Calculated properties

Compound; Space group; Theory; Mean ε2 over 800–2500 nm (interband only, no Drude term)
Ta2V4C3P3; C2/c; r2SCAN; 36
Pa2AsN2; P-3m1; r2SCAN; 7.1
Mg2Au5Al; Pbam; r2SCAN; 44
La6NiRuIn2; R-3; r2SCAN; 39
SmNi2P2; I4/mmm; r2SCAN; 26
Zr3Sn4Sb2; C2; r2SCAN; 41
SnNb3S6; P63/mcm; r2SCAN; 2.4
Ba2AgGa3Ge4; P-4m2; r2SCAN; 24
Sc4IrZn2Ga; R-3m; r2SCAN; 31
Pt2GaSe3; P-3m1; r2SCAN+rVV10; 33
La2FeCo; R3m; r2SCAN+rVV10; 31
Hf2MnGa; P4/mmm; r2SCAN; 18
Au2Al; Cmc21; r2SCAN; 61
Sr3Pd7Sb2; P2/m; r2SCAN; 27
Sc3Co2Al; P4/mmm; r2SCAN; 27
Ba3Au2As4; C2/m; r2SCAN+rVV10; 16
La2Ni3CuP4; P-4m2; r2SCAN; 29
SrNi6Ga12; R-3m; r2SCAN; 56
EuAuAs; P63/mmc; r2SCAN; 15
NbRhIrPt; Pmmm; r2SCAN; 34
BaCa2LaIn4; R-3m; r2SCAN; 25
Zr2Pd4ZnAl; P-3m1; r2SCAN; 29
Ta5Ge3; I4/mcm; r2SCAN; 37
Ca5Ge4; C2/m; r2SCAN; 8.3
V5W5Cr2; C2/m; r2SCAN; 45
BaPdGe2; R-3m; r2SCAN; 19
CaW2Si2C; P4/mmm; r2SCAN; 21
ErSi2; Cmcm; r2SCAN; 22
MgZrMo; P4/nmm; r2SCAN; 45
europium monosilicide; Cmcm; r2SCAN; 14
SrPdSn2Si; I4mm; r2SCAN; 34
YAu3; Fm-3m; r2SCAN; 45